Within MACE-MPA-0 (machine-learned potential), KHgAs3O6 (R3) is found to have a formation energy per atom of -1.27 eV per atom.